Calculated properties

Task: estimate the MS-B86bl result for Mg2CdAs2O8 in P-1, #2.
Answer: effective mass of electrons 0.40 m₀

Q: What does B1WC give for PdS2Br6 in P-1, #2 (at 8 GPa)?
A: The calculated Eg is 1.5 eV.